compound & space group & case & functional & remark & density of states within about 0.4 eV of the Fermi level [states/eV per atom] & spin polarisation near the Fermi level [%] & net spin moment of the cell [μB] & largest spin moment on one atom [μB] \\
\hline
IrCo2 & P-3m1 & Ni substituting for Co (site 4 of 4), 12.5% Ni & HISS & not the ground state & 0.335 & -10.74 & 18.32 & 2.537 \\